revPBE gives a sheet of RuNbS4 a work function of 4.96 eV.